Simulation summary

compound & symmetry & case & theory & remark & product ρλ of resistivity and mean free path (constant mean free path, along a) [×10⁻¹⁶ Ω m²] & product ρλ of resistivity and mean free path (constant mean free path, along c) [×10⁻¹⁶ Ω m²] & product ρλ of resistivity and mean free path (constant mean free path, from the conductivity's mean over directions) [×10⁻¹⁶ Ω m²] \\
\hline
phi-AgIn2 & I4/mcm & r2SCAN-relaxed structure & r²SCAN + SOC & - & 9.64 & 9.83 & 9.70 \\
WC-type TaN & - & r2SCAN-relaxed structure & LAK & its Fermi surface is small, so slight doping could change this greatly & 241 & 515 & 293 \\